Simulation summary

| Crystal | Symmetry | Theory | Mean distance from the Sb site to its 4 nearest neighbours [Å] |
|---|---|---|---|
| ordered Ga0.4Al0.6Sb | Cm | DFT (PBEsol) | 2.659 |
| InAl3Sb2As2 | Cm | r2SCAN meta-GGA | 2.672 |
| AlGa3N3Sb | Cm | r2SCAN meta-GGA | 2.644 |
| Hg2Ge2Sb3As | C2 | r2SCAN meta-GGA | 2.733 |